DFT results

When the reaction [C4H9S]* + Y(MeCp)3 → MeCp* + [C4H9S]Y(MeCp)2 (Y(MeCp)3 = tris(methylcyclopentadienyl)yttrium) at a full inhibitor layer of butanethiol (bound by BuSH + OH* → C4H9S* + H2O; 3.3 per nm²) on a-HfO2 slab with 6.7 surface OH per nm² (1.19 nm² slab cell, gas phase at 10 Pa) is calculated with transition-state theory on r2SCAN+rVV10 (remark: not checked against measurements; crowded by its periodic images; from a constrained structure, not a true saddle; in the adsorbed product the ligand only bridges to the surface; one patch of a glass that a learned potential made; with estimated vibrations), the log10 of the net rate per site in s⁻¹, ignoring competing reactions (150 °C) is -8.2, the log10 of the net rate per site in s⁻¹, ignoring competing reactions (250 °C) is -6.7 and the log10 of the net rate per site in s⁻¹, ignoring competing reactions (350 °C) is -6.1.
We ran transition-state theory on HSE06-D3(BJ)//r2SCAN+rVV10 on the reaction O-H* + Ru(tmm)(CO)3 → O-Ru(CO)3(tmm·H)* (Ru(tmm)(CO)3 = tricarbonyl(trimethylenemethane)ruthenium) at a full inhibitor layer of (dimethylamino)dimethyl(octyl)silane (bound by SiMe2(nOct)(NMe2) + H* → SiC10H23* + C2H7N; 2.8 per nm²) on a-SiO2 slab with 4.1 surface OH per nm² (1.45 nm² slab cell, gas phase at 10 Pa) (remark: not checked against measurements; from a constrained structure, not a true saddle; one patch of a glass that a learned potential made; the final products' energy is unknown; the slab has a lower form; with estimated vibrations) and found that its log10 of the net rate per site in s⁻¹, ignoring competing reactions (150 °C) is -46.0, its log10 of the net rate per site in s⁻¹, ignoring competing reactions (250 °C) is -37.6 and its log10 of the net rate per site in s⁻¹, ignoring competing reactions (350 °C) is -31.8.
When the reaction Ru(chd)(CO)2* + H2 → RuH(chd)(CO)2* + H* (with that H on an atom that held the fragment) on TiN(111), with a full layer of O in the places of the next N, and H on one O in three, carrying the product of Ru(chd)(CO)3 → Ru(chd)(CO)2* + CO (0.93 nm² slab cell, gas phase at 10 Pa) is calculated with transition-state theory on optB88-vdW//r2SCAN+rVV10 (remark: not checked against measurements; other bonds change too; the product can fall back, so it assumes a further step that takes 1 s; with estimated vibrations), the log10 of the net rate per site in s⁻¹, ignoring competing reactions (150 °C) is -17.2, the log10 of the net rate per site in s⁻¹, ignoring competing reactions (250 °C) is -16.0, the log10 of the net rate per site in s⁻¹, ignoring competing reactions (350 °C) is -15.1 and the log10 of the net rate per site in s⁻¹, ignoring competing reactions (450 °C) is -14.6.
When the reaction HfCl4 → HfCl3* + Cl* at a full inhibitor layer of acetone (bound by acetone → C3H5O* + ½ H2; 4.7 per nm²) on bare W(110) (1.48 nm² cell, gas at 10 Pa) is calculated with transition-state theory on rev-vdW-DF2//r2SCAN+rVV10 (remark: not checked against measurements; from a constrained structure, not a true saddle; the product can fall back, so it assumes a further step that takes 1 s; the top may be a constrained point on the way into the layer; with estimated vibrations), the log10 of the net rate per site in s⁻¹, ignoring competing reactions (150 °C) is -13.0, the log10 of the net rate per site in s⁻¹, ignoring competing reactions (250 °C) is -13.2 and the log10 of the net rate per site in s⁻¹, ignoring competing reactions (350 °C) is -13.3.